Compound; Symmetry; Functional; Result
LaAsSe; I4/mmm; r²SCAN+rVV10; "average QTAIM charge of La 1.75 e; average QTAIM charge of As -0.55 e; average QTAIM charge of Se -1.20 e"
NpPbK2S4; P2/m; r²SCAN+rVV10; "average QTAIM charge of K 0.81 e; average QTAIM charge of Pb 1.05 e; average QTAIM charge of Np 2.04 e; average QTAIM charge of S -1.18 e"
PtPd8Te2; C2/m; DFT-r2SCAN; "average QTAIM charge of Pd -0.06 e; average QTAIM charge of Pt -0.27 e; average QTAIM charge of Te 0.37 e"
Pd8SbTe2; C2/m; DFT-r2SCAN; "average QTAIM charge of Pd -0.15 e; average QTAIM charge of Sb 0.63 e; average QTAIM charge of Te 0.29 e"